Ag6KSe4Tl [Cm]
functional: MACE-MPA-0 (machine-learned potential)
polycrystalline shear modulus in the Voigt-Reuss-Hill approximation: 8.31 GPa
Young's modulus (Voigt–Reuss–Hill average): 22.62 GPa
maximum zone-centre vibrational frequency of the computational cell: 160.8 cm-1
ΔH_mix relative to KAg3Se2 (C2/m) and TlAg3Se2 (C2/m): -0.423 meV atom⁻¹
Poisson's ratio (Voigt–Reuss–Hill average): 0.362
polycrystalline longitudinal elastic wave velocity v_l: 2.398 km/s

N2SiZn [P3m1]
functional: r²SCAN+D3(BJ)-ATM
polycrystalline shear modulus in the Voigt-Reuss-Hill approximation: 102.8 GPa
Young's modulus (Voigt–Reuss–Hill average): 261.8 GPa
elastic stiffness constant C11: 345.1 GPa
elastic stiffness constant C12: 128.5 GPa
elastic stiffness constant C13: 91.32 GPa
elastic stiffness constant C33: 420.1 GPa

Ir3SeTe5 [Cm]
functional: PET-MAD-S 1.6 (machine-learned potential)
polycrystalline shear modulus in the Voigt-Reuss-Hill approximation: 47.09 GPa
Young's modulus (Voigt–Reuss–Hill average): 120.1 GPa
maximum zone-centre vibrational frequency of the computational cell: 218.9 cm-1
ΔH_mix relative to IrTe2 (C2/m) and IrSe2 (C2/m): -7.323 meV atom⁻¹
Poisson's ratio (Voigt–Reuss–Hill average): 0.275
polycrystalline longitudinal elastic wave velocity v_l: 3.869 km/s

RuNiGeSi [P21]
functional: PET-OMat-S (machine-learned potential)
polycrystalline shear modulus in the Voigt-Reuss-Hill approximation: 73.76 GPa
Young's modulus (Voigt–Reuss–Hill average): 194.2 GPa
Poisson's ratio (Voigt–Reuss–Hill average): 0.317
polycrystalline longitudinal elastic wave velocity v_l: 5.746 km/s
v_t (polycrystal): 2.977 km/s
Debye temperature Θ_D from the average sound velocity: 422.0 K